crystal & symmetry & case & theory & remark & result \\
\hline
MgZnTe2 & P3m1 & - & GGA-PBEsol & without LO-TO splitting & highest Γ-point phonon frequency 285 cm-1 \\
trigonal InGaPAs & P3m1, No. 156 & -3% uniaxial strain along [0001], other dimensions held & GGA-PBEsol & - & strain energy 10.39 meV atom⁻¹; uniaxial normal stress (compression negative) -4.617 GPa \\
hexagonal LaNi$_{3}$B$_{2}$ & P6/mmm, No. 191 & - & GGA-PBEsol & - & calculated bandgap energy 0.00 eV \\
CuPt-ordered InGaSb2 & R3m & -2.25% biaxial strain in the (0001) plane & PET-OMat-S (machine-learned potential) & - & strain energy 9.336 meV atom⁻¹; mean biaxial stress (tension positive) -2.048 GPa \\
hexagonal SrCaO$_{2}$ & P$\bar{6}$m2, No. 187 & +2% uniaxial strain along [1-100], other dimensions held & GGA-PBEsol & - & average nearest-neighbor distance 2.460 Å; minimum first-shell distance around Ca 2.439 Å; distance from calcium to the furthest atom in its first coordination sphere 2.476 Å \\
tetragonal LuSiGeNbO$_{8}$ & I$\bar{4}$m2, No. 119 & - & r²SCAN & - & lowest zone-center optical phonon frequency (negative if imaginary) 109.7 cm-1; relative permittivity ε$_{r}$ (electronic contribution, averaged over directions) 4.349; orientationally averaged refractive index in the long-wavelength limit 2.085; birefringence n$_{∥}$ − n$_{⊥}$ relative to the optic axis 0.084 \\
PbHgTe2 & R3m & +3.6% biaxial strain in the (0001) plane & HSE06@PBE & - & calculated bandgap energy 0.59 eV \\
hexagonal ThRu$_{3}$Si$_{2}$ & P6/mmm, No. 191 & +2% biaxial strain in the (11-20) plane & GGA-PBEsol & - & electronic density of states near the Fermi level (within about 0.2 eV) 0.723 states/eV per atom; mean biaxial stress (tension positive) 6.779 GPa \\
tetragonal ScNbSn$_{4}$ & I422, No. 97 & -0.75% biaxial strain in the (110) plane & MACE-MPA-0 (machine-learned potential) & - & cell volume per atom 23.5 Å³ per atom \\
monoclinic Br$_{2}$Cl$_{3}$F$_{3}$ & Cm, No. 8 & - & PET-MAD-S 1.6+D3(BJ) (machine-learned potential) & - & cell volume per atom 22.4 Å³ per atom \\
rhombohedral SrLi$_{3}$AuSb$_{2}$ & R3m, No. 160 & - & LDA & doubtful: it includes the strain energy of another functional's geometry & heat of formation -0.77 eV atom⁻¹ \\
tetragonal Ba$_{2}$AlTaO$_{6}$ & P4/mmm, No. 123 & - & LDA & - & ρ 7.659 g/cm3; average nearest-neighbor distance 2.119 Å; a-axis length 3.976 Å; lattice parameter c 7.934 Å; mean Ba-site bond distance (CN = 12) 2.814 Å \\